Calculated properties

At the r2SCAN level, Sc3Ni2Si (space group Fd-3m) shows a net magnetic moment of 0.08 μB per atom.
According to r2SCAN, GdBeSi (space group I41md) has a density of 6.02 g/cm³, an energy above competing phases of 29 meV/atom, a cohesive energy of 4.80 eV/atom and a states at Fermi level of 0.46 per eV per atom.
According to r2SCAN, CaMgAg (space group Pnma) has a formation energy of -0.27 eV per atom.
According to PBE, InTaF<sub>6</sub> (space group Fm-3m) has a computed least direct gap of 4.08 eV.
According to PBEsol+DMFT at 300 K with a fixed double counting, Co<sub>8</sub>Ni<sub>3</sub>Cu<sub>3</sub> (space group P4/mmm) (double counting: fixed, kelvin: 300) has a magnetic ions' share of the states at the poorer edge of the gap by DMFT, taken as 0 if there is no gap or a wide band sets it of 0.0 %.
At the r2SCAN level, CaBiF7 (space group P21212) shows a net magnetic moment of 0.00 μB per atom.
At the TASK level, NaLi<sub>4</sub>F<sub>5</sub> (space group R-3m) shows a computed excess of the least direct gap over the band gap in TASK of 0.00 eV.
According to r2SCAN, BaTa2O6 (space group P-31m) has a net magnetic moment of 0.00 μB per atom.